crystal & space group & theory & volume per atom [Å3/atom] \\
\hline
monoclinic Pa$_2$Th$_3$Y$_2$Ge$_2$Si$_{11}$ & #6 & r2SCAN & 20.3 \\
orthorhombic ZnNa$_2$H$_2$Te & #62 & r2SCAN+rVV10 & 19.1 \\